Computed values

Within r²SCAN, Hf2Mn3Ge (R-3m) is found to have an absorption of a small sphere in water (400 to 700 nm) of 15 μm²/μm³ and an absorption of a small sphere in water (700 to 1350 nm) of 4.6 μm²/μm³.
Au4Mg3Ge (No. 166) was studied in r²SCAN, where its absorption of a small sphere in water (400 to 700 nm) equals 8.9 μm²/μm³ and its absorption of a small sphere in water (700 to 1350 nm) equals 2.9 μm²/μm³.